the aqueous equilibrium [NbO(O2)2(H2O)2]⁻ + H2O2 ⇌ [Nb(O2)3(H2O)]⁻ + 2 H2O (ligand, in any protonation state: peroxide) was studied in r2SCAN-D4/SMD//B3LYP-D4 with 12 explicit outer waters (remark: not checked against measurements, and ωB97M-V/SMD's mean absolute error on binding constants is 1.8 log units), where its log K<sub>eq</sub> at 25 °C equals 3.5.

Within ωB97M-V/SMD//B3LYP-D4 with 12 explicit outer waters plus a DLPNO-CCSD(T) correction found without them, [MoO<sub>4</sub>]2- + C<sub>6</sub>H<sub>5</sub>NO<sub>2</sub> = [MoO<sub>3</sub>(C<sub>6</sub>H<sub>4</sub>NO<sub>2</sub>)(OH)]2- (aqueous) (ligand, in any protonation state: picolinate) (remark: not checked against measurements, and ωB97M-V/SMD's mean absolute error on binding constants is 1.8 log units) is found to have a log K<sub>eq</sub> at 25 °C of 2.5.

Within ωB97M-V/SMD//B3LYP-D4 with no outer waters, [WO<sub>3</sub>(O<sub>2</sub>)]2- + H<sub>2</sub>O<sub>2</sub> = [WO(O<sub>2</sub>)<sub>2</sub>(OH)<sub>2</sub>]2- (aqueous) (ligand, in any protonation state: peroxide) (remark: not checked against measurements, and ωB97M-V/SMD's mean absolute error on binding constants is 8.1 log units) is found to have a log K<sub>eq</sub> at 25 °C of 2.9 and a standard Gibbs free energy of reaction at 25 °C of -16.8 kJ mol⁻¹.

Within LC-ωPBE-D3(BJ)/SMD//B3LYP-D4 with no outer waters, the aqueous equilibrium [MoO2F2(H2O)2] + HF ⇌ [MoOF3(OH)(H2O)] + H2O (remark: not checked against measurements, and ωB97M-V/SMD's mean absolute error on binding constants is 8.1 log units) is found to have a log K<sub>eq</sub> at 25 °C of -2.4.

Within DLPNO-CCSD(T)/CBS//B3LYP-D4 plus ωB97M-V/SMD solvation with no outer waters, the conversion of [MoO<sub>2</sub>(C<sub>2</sub>H<sub>3</sub>O<sub>2</sub>)(OH)(H<sub>2</sub>O)<sub>2</sub>] to [MoO<sub>2</sub>(C<sub>2</sub>H<sub>3</sub>O<sub>2</sub>)(C<sub>2</sub>H<sub>4</sub>O<sub>2</sub>)(OH)(H<sub>2</sub>O)] in water with uptake of C<sub>2</sub>H<sub>4</sub>O<sub>2</sub> and release of H<sub>2</sub>O (ligand, in any protonation state: acetate) (remark: not checked against measurements, and ωB97M-V/SMD's mean absolute error on binding constants is 8.1 log units) is found to have a log K<sub>eq</sub> at 25 °C of -0.4.

the aqueous equilibrium [Zr(OH)4(H2O)2] + H2PO2⁻ + H⁺ ⇌ [Zr(H2PO2)(OH)3(H2O)2] + H2O (ligand, in any protonation state: hypophosphite) was studied in r2SCAN-D4/SMD//B3LYP-D4 with no outer waters and a literature proton hydration energy (remark: not checked against measurements, and ωB97M-V/SMD's mean absolute error on binding constants is 8.1 log units), where its log K<sub>eq</sub> at 25 °C equals 13.3.

Within ωB97M-V/SMD//B3LYP-D4 with 12 explicit outer waters, [Ti(OH)<sub>4</sub>(H<sub>2</sub>O)<sub>2</sub>](aq) + C<sub>6</sub>H<sub>6</sub>O ⇌ [Ti(C<sub>6</sub>H<sub>5</sub>O)(OH)<sub>3</sub>(H<sub>2</sub>O)](aq) + 2 H<sub>2</sub>O (ligand, in any protonation state: phenolate) (remark: not checked against measurements, and ωB97M-V/SMD's mean absolute error on binding constants is 1.8 log units) is found to have a log K<sub>eq</sub> at 25 °C of 3.4 and a standard Gibbs free energy of reaction at 25 °C of -19.4 kJ mol⁻¹.

Within ωB97M-V/SMD//B3LYP-D4 with 12 explicit outer waters, the aqueous ligand substitution [NbO(OH)3(H2O)2] + H2O2 → [NbO(O2)(OH)(H2O)3] + H2O (ligand, in any protonation state: peroxide) (remark: not checked against measurements, and ωB97M-V/SMD's mean absolute error on binding constants is 1.8 log units) is found to have a log K<sub>eq</sub> at 25 °C of 7.1 and a standard Gibbs free energy of reaction at 25 °C of -40.8 kJ mol⁻¹.

Within LC-ωPBE-D3(BJ)/SMD//B3LYP-D4 with no outer waters, [MoO<sub>2</sub>(C<sub>6</sub>H<sub>5</sub>O<sub>2</sub>)(OH)(H<sub>2</sub>O)](aq) + C<sub>6</sub>H<sub>6</sub>O<sub>2</sub> ⇌ [MoO<sub>2</sub>(C<sub>6</sub>H<sub>5</sub>O<sub>2</sub>)<sub>2</sub>](aq) + 2 H<sub>2</sub>O (ligand, in any protonation state: catecholate) (remark: not checked against measurements, and ωB97M-V/SMD's mean absolute error on binding constants is 8.1 log units) is found to have a log K<sub>eq</sub> at 25 °C of 1.2.

[Ge(OH)<sub>6</sub>]²⁻(aq) + H<sub>4</sub>SiO<sub>4</sub>(aq) ⇌ [Ge(H<sub>2</sub>SiO<sub>4</sub>)(OH)<sub>4</sub>]²⁻(aq) + 2 H<sub>2</sub>O (ligand, in any protonation state: silicate) was studied in PBE0-D3(BJ)/SMD//B3LYP-D4 with 12 explicit outer waters (remark: not checked against measurements, and ωB97M-V/SMD's mean absolute error on binding constants is 1.8 log units), where its log K<sub>eq</sub> at 25 °C equals 3.2.

Within ωB97M-V/SMD//B3LYP-D4 with 12 explicit outer waters plus a DLPNO-CCSD(T) correction found without them, the conversion of [Si(OH)<sub>4</sub>] to [Si(C<sub>9</sub>H<sub>6</sub>NO)(OH)<sub>3</sub>] in water with uptake of C<sub>9</sub>H<sub>7</sub>NO and release of H<sub>2</sub>O (ligand, in any protonation state: 8-hydroxyquinolinate) (remark: not checked against measurements, and ωB97M-V/SMD's mean absolute error on binding constants is 1.8 log units) is found to have a log K<sub>eq</sub> at 25 °C of -2.1.

Within r2SCAN-D4/SMD//B3LYP-D4 with 12 explicit outer waters, the formation of [Te(HPO<sub>4</sub>)(OH)<sub>5</sub>]⁻ and H<sub>2</sub>O from [TeO(OH)<sub>5</sub>]⁻ and H<sub>3</sub>PO<sub>4</sub> in aqueous media (ligand, in any protonation state: phosphate) (remark: not checked against measurements, and ωB97M-V/SMD's mean absolute error on binding constants is 1.8 log units) is found to have a log K<sub>eq</sub> at 25 °C of -2.1.

Within ωB97M-V/SMD//B3LYP-D4 with 12 explicit outer waters, the aqueous equilibrium [TaO(OH)3(H2O)2] + H4SiO4 ⇌ [Ta(H3SiO4)(OH)4(H2O)] + H2O (ligand, in any protonation state: silicate) (remark: not checked against measurements, and ωB97M-V/SMD's mean absolute error on binding constants is 1.8 log units) is found to have a log K<sub>eq</sub> at 25 °C of 4.1 and a standard Gibbs free energy of reaction at 25 °C of -23.1 kJ mol⁻¹.

the proton-assisted ligand exchange of aqueous [VO<sub>2</sub>Cl(H<sub>2</sub>O)<sub>3</sub>] with Cl⁻ ([VO<sub>2</sub>Cl(H<sub>2</sub>O)<sub>3</sub>] + Cl⁻ + H⁺ ⇌ [VOCl<sub>2</sub>(OH)(H<sub>2</sub>O)<sub>2</sub>] + H<sub>2</sub>O) was studied in ωB97M-V/SMD//B3LYP-D4 with 12 explicit outer waters plus a DLPNO-CCSD(T) correction found without them (remark: not checked against measurements, and ωB97M-V/SMD's mean absolute error on binding constants is 1.8 log units; a species may have a lower form), where its log K<sub>eq</sub> at 25 °C equals -5.2.

the reaction [Ge(OH)<sub>4</sub>] + H<sub>2</sub>O<sub>2</sub> ⇌ [Ge(HO<sub>2</sub>)(OH)<sub>3</sub>(H<sub>2</sub>O)] in aqueous solution (ligand, in any protonation state: peroxide) was studied in r2SCAN-D4/SMD//B3LYP-D4 with no outer waters (remark: not checked against measurements, and ωB97M-V/SMD's mean absolute error on binding constants is 8.1 log units), where its log K<sub>eq</sub> at 25 °C equals -5.3.

Within ωB97M-V/SMD//B3LYP-D4 with no outer waters, the aqueous equilibrium [Zr(OH)4(H2O)2] + HNO2 ⇌ [Zr(NO2)(OH)3(H2O)2] + H2O (ligand, in any protonation state: nitrite) (remark: not checked against measurements, and ωB97M-V/SMD's mean absolute error on binding constants is 8.1 log units) is found to have a log K<sub>eq</sub> at 25 °C of 4.0 and a standard Gibbs free energy of reaction at 25 °C of -22.8 kJ mol⁻¹.